Simulation summary

When HfO2 (polar orthorhombic Pca2₁) doped with Mg on 3.12% of the cation sublattice and charge-balanced by vacancies on 1.56% of O sites ((001) layer biaxially strained by -3%, one Hf31MgO63 quasirandom cell, no configurational averaging) is calculated with r2SCAN+rVV10, the ECN of Mg is 5.6, the mean bond length at Mg sites is 2.076 angstrom, the ECN of Hf is 6.7, the mean bond length at Hf sites is 2.104 angstrom, the ECN of O is 3.4 and the mean bond length at O sites is 2.101 angstrom.